DFT results

formula	space group	system	functional	remark	result
chalcopyrite CdSnAs2	I-42d	+2% uniaxial strain along [100]	PBEsol	-	strain energy E_s 1.450 meV per atom; axial stress under uniaxial loading (tensile positive) 0.882 GPa
trigonal MgCu5S5Se	P3m1	biaxial ε_∥ = +1.5%, (0001) plane	MACE-MPA-0 (machine-learned potential)	-	strain energy E_s 3.169 meV per atom; average in-plane stress (tensile positive) 1.752 GPa
BaSiO3	R-3m	-0.75% biaxial strain in the (0001) plane	CHGNet 0.3.0 (machine-learned potential)	-	strain energy E_s 1.308 meV per atom; average in-plane stress (tensile positive) -2.322 GPa
rhombohedral silver gallium sulfide AgGaS2	R-3m	+1.5% shear deformation between [11-20] and [1-100]	r2SCAN+rVV10	-	strain energy E_s 0.516 meV per atom; tangential stress 0.549 GPa
tetragonal Ba2Cu2AsSbF2	P4mm	+2.4% biaxial (001) strain at constant perpendicular cell length	PBEsol	doubtful	strain energy E_s 9.754 meV per atom
monoclinic Y-Pt-Al compound Y2Pt6Al	C2/m	biaxial ε_∥ = +1.5%, (001) plane	PET-OMat-S (machine-learned potential)	-	strain energy E_s 6.231 meV per atom; average in-plane stress (tensile positive) 3.541 GPa
monoclinic ZrTi2PdNi3P4	Pm	biaxial ε_∥ = -1.5%, (001) plane	CHGNet 0.3.0 (machine-learned potential)	-	strain energy E_s 2.476 meV per atom; average in-plane stress (tensile positive) -1.808 GPa
rhombohedral Pb4SnSe2Te3	R-3m	biaxial ε_∥ = +2.25%, (0001) plane	r²SCAN	-	strain energy E_s 6.525 meV per atom; average in-plane stress (tensile positive) 1.426 GPa
AgCu	P4/mmm	-1.5% uniaxial strain along [110]	EAM (force field)	-	strain energy E_s 0.615 meV per atom; axial stress under uniaxial loading (tensile positive) -0.868 GPa
In2Ga2P3As	Pm	-0.75% biaxial strain in the (001) plane	PBEsol	-	strain energy E_s 1.284 meV per atom; average in-plane stress (tensile positive) -1.112 GPa
Ga7AlTe2Se6	P3m1	+2% uniaxial strain along [1-100], other dimensions held	PET-MAD-S 1.6+D3(BJ) (machine-learned potential)	-	strain energy E_s 2.846 meV per atom; axial stress under uniaxial loading (tensile positive) 1.738 GPa
UMn2Ge2	I4/mmm	+1.2% biaxial strain in the (001) plane	r²SCAN	doubtful	strain energy E_s 2.394 meV per atom; average in-plane stress (tensile positive) 1.801 GPa
trigonal Pb3SSe2	P-3m1	biaxial ε_∥ = +0.75%, (0001) plane	PBEsol	-	strain energy E_s 0.657 meV per atom; average in-plane stress (tensile positive) 0.567 GPa
L12 TiPd3	-	biaxial ε_∥ = -2.4%, (111) plane	r²SCAN	-	strain energy E_s 23.01 meV per atom; average in-plane stress (tensile positive) -11.08 GPa
D019 Ti3Sn	-	biaxial ε_∥ = -2%, (0001) plane	r²SCAN	-	strain energy E_s 12.88 meV per atom; average in-plane stress (tensile positive) -5.707 GPa
orthorhombic Ir-Co-Pt-Al compound Ir2Co3PtAl2	Pmmm	biaxial ε_∥ = -1%, (001) plane	PET-OMat-S (machine-learned potential)	-	strain energy E_s 1.963 meV per atom; average in-plane stress (tensile positive) -2.487 GPa